Calculated properties

Within r2SCAN, a (311)-oriented HfGe₅₃ surface (#216) (remark: may be polar) is found to have a surface energy σ of 1.1 J/m^2.
Within r2SCAN, a (11-23)-oriented Sc₂Re₃Os surface (#194) is found to have a surface energy σ of 2.8 J/m^2.
a (103)-oriented Ag₂HgGeS₄ surface (#121) was studied in r2SCAN, where its surface energy σ equals 0.4 J/m^2.
Within r2SCAN+rVV10, the (321) surface of TlInCl2 (Fm-3m) is found to have a surface energy σ of 0.3 J/m^2.
Within r2SCAN+rVV10, the (010) surface of EuIn16Ga18GeAs36 (Pm) is found to have a surface energy σ of 0.7 J/m^2.
a (120)-oriented Cs₃ErAs₂ surface (#49) was studied in r2SCAN (remark: may be polar), where its surface energy σ equals 0.3 J/m^2.
a (10-17)-oriented LuAgS₂ surface (#166) was studied in r2SCAN, where its surface energy σ equals 0.5 J/m^2.
a (11-1)-oriented Y₂Be₂O₅ surface (#15) was studied in r2SCAN, where its surface energy σ equals 1.4 J/m^2.
Within r2SCAN, a (101)-oriented SrIrGa₄ surface (#51) is found to have a surface energy σ of 1.1 J/m^2.
Within r2SCAN+rVV10, a (310)-oriented Li₃NbS₄ surface (#217) is found to have a surface energy σ of 0.5 J/m^2.
a (100)-oriented Sc₅Te₄Se₄ surface (#12) was studied in r2SCAN+rVV10, where its surface energy σ equals 0.5 J/m^2.
Within r2SCAN, a (331)-oriented Zr₂W₃Re surface (#212) is found to have a surface energy σ of 3.2 J/m^2.
a (103)-oriented Ir₃AlSi₃ surface (#76) was studied in PBEsol, where its surface energy σ equals 1.9 J/m^2.
a (011)-oriented Ga₂SeS surface (#31) was studied in r2SCAN+rVV10, where its surface energy σ equals 0.5 J/m^2.
a (021)-oriented Sc₃TaO₇ surface (#20) was studied in r2SCAN, where its surface energy σ equals 1.0 J/m^2.
Within r2SCAN, the (101) surface of CuIn17Sb6S36 (Pm) is found to have a surface energy σ of 0.2 J/m^2.